r2SCAN with HSE06 band edges run on CuBO2 (space group I-42d), O vacancy, in the growth that favours it most (remark: further charges may be stable) finished: formation energy with Fermi level in mid gap = 2.70 eV